First-principles data

Task: estimate the rev-vdW-DF2 result for atomic I adsorbed on Si-terminated C54-TiSi2(111) precovered with 3.7 N(CH3)2 per nm² (1.36 nm² of surface per periodic cell).
Answer: net adsorbate charge (Bader partitioning of the electron density) -0.48 e, adsorption-induced work function change 0.32 eV and highest adsorbate normal-mode frequency (harmonic approximation) 88 cm^-1

Task: estimate the rev-vdW-DF2 result for Mo(N(CH3)2) adsorbed on Si-terminated Mo3Si(110) precovered with 14.8 Si per nm² (1.35 nm² of surface per periodic cell) (remark: the layer has a lower arrangement that the search missed).
Answer: net adsorbate charge (Bader partitioning of the electron density) 0.28 e, adsorption-induced work function change -0.51 eV and highest adsorbate normal-mode frequency (harmonic approximation) 3005 cm^-1

Task: estimate the r²SCAN+rVV10 result for ZnEt2 adsorbed on bare tetragonal SrTiO3(001), TiO2-ended (molecular adsorbate, areal density 0.83 nm⁻²) (remark: the real surface's reconstruction is left out; at best metastable, as a reacted form is lower in r2SCAN+rVV10).
Answer: Bader net charge on the adsorbed molecule or its fragments 0.07 e and ΔE_vac on adsorption -0.19 eV

Task: estimate the r²SCAN+rVV10 result for EtOH adsorbed on GaN(0001), with H on three in four of the top Ga atoms (coverage 0.95 per nm², intact) (remark: the slab has an unscreened polarization field).
Answer: Bader net charge on the adsorbed molecule or its fragments 0.04 e and ΔE_vac on adsorption -0.99 eV

Task: estimate the rev-vdW-DF2 result for Cu(dmap) adsorbed on Al/Cu-terminated θ-CuAl2(101) (dmap: 1-dimethylamino-2-propoxide).
Answer: net adsorbate charge (Bader partitioning of the electron density) -1.45 e, Δφ on adsorption at 1.41 nm² per adsorbate -1.01 eV and highest adsorbate normal-mode frequency (harmonic approximation) 3034 cm^-1

Task: estimate the r²SCAN+rVV10 result for MoCl5 adsorbed on hydroxylated bixbyite Y2O3(111), with 3.1 bridging OH per nm² (coverage 0.52 per nm², intact) (remark: at best metastable, as a reacted form is lower in r2SCAN+rVV10; a bond of the surface opens).
Answer: Bader net charge on the adsorbed molecule or its fragments -0.64 e, ΔE_vac on adsorption 1.28 eV and absolute Hirshfeld spin moment of the adsorbate 1.02 μ_B

Task: estimate the rev-vdW-DF2 result for Mo(CH2CHCH2)4 adsorbed on CH2CHCH2-precovered Mo(110) with 2.9 CH2CHCH2 per nm² (1.75 nm² of surface per periodic cell) (remark: the layer rearranges into a higher form than its reference, and a lower one may exist; the search may have missed a lower arrangement of the layer).
Answer: net adsorbate charge (Bader partitioning of the electron density) -1.01 e, adsorption-induced work function change 0.14 eV and highest adsorbate normal-mode frequency (harmonic approximation) 3129 cm^-1

Q: What does r²SCAN+rVV10 give for DMA on clean Re(0001) (molecular adsorbate, areal density 0.95 nm⁻²)?
A: The Bader net charge on the adsorbed molecule or its fragments is 0.06 e and the work function change upon adsorption is -1.03 eV.

Q: What does rev-vdW-DF2 give for SiH2Cl on CH3-precovered (4.8 nm⁻²) Si-terminated tetragonal WSi2(112) (1.24 nm² of surface per periodic cell) (remark: the surface itself rearranges; the layer rearranges into a higher form than its reference, and a lower one may exist)?
A: The net adsorbate charge (Bader partitioning of the electron density) is -0.31 e, the adsorption-induced work function change is 0.38 eV and the highest adsorbate normal-mode frequency (harmonic approximation) is 2063 cm^-1.

Task: estimate the rev-vdW-DF2 result for Ru(CH3C(CH2)CH3)Cl3 adsorbed on Al/Ru-terminated RuAl(110).
Answer: net adsorbate charge (Bader partitioning of the electron density) -1.48 e, Δφ on adsorption at 1.01 nm² per adsorbate -0.25 eV and highest adsorbate normal-mode frequency (harmonic approximation) 3024 cm^-1

Q: What does rev-vdW-DF2 give for ZrHCpCl2 adsorbed on Al-terminated D023-ZrAl3(110)?
A: The net adsorbate charge (Bader partitioning of the electron density) is -1.11 e, the Δφ on adsorption at 1.47 nm² per adsorbate is -0.14 eV and the highest adsorbate normal-mode frequency (harmonic approximation) is 3166 cm^-1.

Q: What does r²SCAN+rVV10 give for Sn(NMe2)4 adsorbed on Si(111), with one Cl on each top Si atom (coverage 0.87 per nm², intact)?
A: The Bader net charge on the adsorbed molecule or its fragments is 0.05 e and the ΔE_vac on adsorption is -0.41 eV.

Q: What does r²SCAN+rVV10 give for SF6 adsorbed on hydroxylated monoclinic HfO2(001), with 7.6 bridging OH per nm² (coverage 0.95 per nm², intact)?
A: The Bader net charge on the adsorbed molecule or its fragments is -0.03 e and the ΔE_vac on adsorption is -0.19 eV.

Q: What does rev-vdW-DF2 give for Ir(100) with adsorbed CH3CH2CH2CH?
A: The net adsorbate charge (Bader partitioning of the electron density) is -0.13 e, the Δφ on adsorption at 1.19 nm² per adsorbate is -0.48 eV and the highest adsorbate normal-mode frequency (harmonic approximation) is 3012 cm^-1.

Task: estimate the rev-vdW-DF2 result for SiHI2 adsorbed on Si-terminated NiSi2(111) precovered with 8.7 Cl per nm² (1.15 nm² cell) (remark: the surface itself rearranges; an adsorbed state may be short-lived).
Answer: net adsorbate charge (Bader partitioning of the electron density) 0.08 e, adsorption-induced work function change -0.03 eV and highest adsorbate normal-mode frequency (harmonic approximation) 2162 cm^-1

Task: estimate the r²SCAN+rVV10 result for Ti(OiPr)4 adsorbed on fluorinated rutile SnO2(110), with 4.7 terminal F and 4.7 bridging F per nm² (coverage 0.58 per nm², intact) (remark: the gap nearly closes, so it's sensitive to the cell and method).
Answer: Bader net charge on the adsorbed molecule or its fragments 0.55 e, ΔE_vac on adsorption -1.64 eV and absolute Hirshfeld spin moment of the adsorbate 0.50 μ_B

Q: What does r²SCAN+rVV10 give for RuCp2 adsorbed on Ge(111), with one H on each top Ge atom (molecular adsorbate, areal density 0.80 nm⁻²)?
A: The Bader net charge on the adsorbed molecule or its fragments is 0.00 e and the ΔE_vac on adsorption is -0.22 eV.

Q: What does rev-vdW-DF2 give for Al(CH3)3 on NiAl(110) (Al/Ni termination) precovered by 1-dimethylamino-2-propoxide at 1.2 per nm² (1.64 nm² cell, dmap: 1-dimethylamino-2-propoxide) (remark: the layer rearranges into a lower form than its reference; the search may have missed a lower arrangement of the layer)?
A: The net adsorbate charge (Bader partitioning of the electron density) is -0.20 e, the adsorption-induced work function change is 0.37 eV and the highest adsorbate normal-mode frequency (harmonic approximation) is 2990 cm^-1.

Q: What does rev-vdW-DF2 give for AlH(CH3) on Al/Co-terminated CoAl(110) in the presence of preadsorbed chlorine (6.6 × 10¹⁴ atoms/cm²) (0.91 nm² of surface per periodic cell) (remark: a bond is so stretched that an adsorbate may be little more than its pieces; an adsorbed state may be short-lived)?
A: The net adsorbate charge (Bader partitioning of the electron density) is 1.10 e, the adsorption-induced work function change is -0.07 eV and the highest adsorbate normal-mode frequency (harmonic approximation) is 3011 cm^-1.

Task: estimate the r²SCAN+rVV10 result for hexafluorobutadiene adsorbed on hydroxylated β-Ga2O3(010), with 5.8 terminal OH and 5.8 bridging OH per nm² (molecular adsorbate, areal density 0.73 nm⁻²).
Answer: Bader net charge on the adsorbed molecule or its fragments -0.04 e and ΔE_vac on adsorption -0.18 eV

Task: estimate the rev-vdW-DF2 result for CH2CHCH adsorbed on the mixed aluminum/iridium-terminated (110) face of IrAl already covered with 5.9 Al(CH3) species per square nanometer (1.02 nm² of surface per periodic cell).
Answer: net adsorbate charge (Bader partitioning of the electron density) -0.25 e, adsorption-induced work function change -0.32 eV and highest adsorbate normal-mode frequency (harmonic approximation) 3120 cm^-1

Task: estimate the rev-vdW-DF2 result for adsorbed H2O on Ru(10-15) bearing 0.6 preadsorbed 4-isopropyltoluene (p-cymene) molecules per nm² (1.69 nm² cell, cymene: p-cymene) (remark: the search may have missed a lower arrangement of the layer).
Answer: net adsorbate charge (Bader partitioning of the electron density) 0.00 e, adsorption-induced work function change 0.02 eV and highest adsorbate normal-mode frequency (harmonic approximation) 3451 cm^-1

Task: estimate the rev-vdW-DF2 result for SiHCl3 on Si-terminated NbSi2(10-12) with 13.7 preadsorbed Si atoms per nm² (1.53 nm² of surface per periodic cell) (remark: the layer has a lower arrangement that the search missed).
Answer: net adsorbate charge (Bader partitioning of the electron density) -0.07 e, adsorption-induced work function change 0.08 eV and highest adsorbate normal-mode frequency (harmonic approximation) 2210 cm^-1

Task: estimate the rev-vdW-DF2 result for RhCl adsorbate on RhSi(011) in the MnP structure type (axis setting b < a < c), Si-terminated and precovered with 3.8 Cl atoms per nm² (1.58 nm² of surface per periodic cell).
Answer: net adsorbate charge (Bader partitioning of the electron density) -0.87 e, adsorption-induced work function change 0.07 eV and highest adsorbate normal-mode frequency (harmonic approximation) 327 cm^-1

Q: What does rev-vdW-DF2 give for SiH3SiH2SiH2 adsorbed on Ru/Si-terminated CsCl-type RuSi(110) precovered with 14.4 Si per nm² (0.97 nm² of surface per periodic cell) (remark: the surface itself rearranges)?
A: The net adsorbate charge (Bader partitioning of the electron density) is -0.04 e, the adsorption-induced work function change is 0.15 eV and the highest adsorbate normal-mode frequency (harmonic approximation) is 2147 cm^-1.

Task: estimate the rev-vdW-DF2 result for ScCp3 adsorbed on Al/Sc-terminated Al3Sc(111) precovered with 2.5 CH3CH(CH2)CH3 per nm² (2.03 nm² of surface per periodic cell).
Answer: net adsorbate charge (Bader partitioning of the electron density) -0.25 e, adsorption-induced work function change -0.59 eV and highest adsorbate normal-mode frequency (harmonic approximation) 3160 cm^-1

Task: estimate the rev-vdW-DF2 result for CO* on Si-terminated PtSi(011) (b < a < c) at a preadsorbed Si coverage of 15.8 nm⁻² (1.58 nm² of surface per periodic cell) (remark: the surface itself rearranges; the search may have missed a lower arrangement of the layer).
Answer: net adsorbate charge (Bader partitioning of the electron density) -2.67 e, adsorption-induced work function change 0.13 eV and highest adsorbate normal-mode frequency (harmonic approximation) 865 cm^-1

Q: What does rev-vdW-DF2 give for SiH3N(CH3)2 on the Co/Si-terminated CoSi(100) surface at an initial Si adatom coverage of 13.7 nm⁻² (1.17 nm² of surface per periodic cell)?
A: The net adsorbate charge (Bader partitioning of the electron density) is -0.04 e, the adsorption-induced work function change is -1.31 eV and the highest adsorbate normal-mode frequency (harmonic approximation) is 3023 cm^-1.

Q: What does r²SCAN+rVV10 give for ZrCl4 on fluorine-treated anatase TiO2(001), terminal F density 4.7 nm⁻² (molecular adsorbate, areal density 0.78 nm⁻²) (remark: the real surface's reconstruction is left out)?
A: The Bader net charge on the adsorbed molecule or its fragments is 0.10 e and the ΔE_vac on adsorption is 0.06 eV.

Q: What does rev-vdW-DF2 give for Hf(cyclo[C(CH2)CHCHCHCH])(CH3O)(MeCp)(CH3) adsorbed on Si-terminated HfSi(210) (axes b < c < a) (remark: an adsorbate's ring lies on the surface, and has nearly left its metal)?
A: The net adsorbate charge (Bader partitioning of the electron density) is -0.87 e, the Δφ on adsorption at 2.14 nm² per adsorbate is -0.53 eV and the highest adsorbate normal-mode frequency (harmonic approximation) is 3149 cm^-1.

Task: estimate the r²SCAN+rVV10 result for O3 adsorbed on bare tetragonal W2N(001), of the β-Mo2N type (coverage 0.68 per nm², intact) (remark: the surface is metastable, as it has a lower form; at best metastable, as a reacted form is lower in r2SCAN+rVV10).
Answer: Bader net charge on the adsorbed molecule or its fragments -1.34 e and work function change upon adsorption 0.27 eV

Task: estimate the rev-vdW-DF2 result for SiH3N(CH3)2 adsorbed on Si-terminated IrSi(011) (axes b < a < c) precovered with 3.8 N(CH3)2 per nm² (1.57 nm² of surface per periodic cell) (remark: the layer rearranges into a higher form than its reference, and a lower one may exist; it may split as it lands).
Answer: net adsorbate charge (Bader partitioning of the electron density) -0.05 e, adsorption-induced work function change -0.33 eV and highest adsorbate normal-mode frequency (harmonic approximation) 3077 cm^-1